Calculated properties

beta-silicon carbide, Ga on the C site, charge state +2, 3 unpaired electrons; PBEsol (remark: its small supercell probably lowers the symmetry; from a small supercell, whose images affect the defect strongly); Ga–Si distance to the 4 nearest Si neighbors: 2.25 angstrom; Ga–Si bond-stretching stiffness for each of the 4 Si atoms closest to Ga: 10.8 eV/Å²